crystal; symmetry; theory; remark; result
FeAsCl; Pmn2_1, No. 31; DFT (PBEsol); without LO-TO splitting; highest zone-center phonon 377 cm-1
Cu6Hg3As4S12; R3; HSEsol; -; calculated band gap 1.28 eV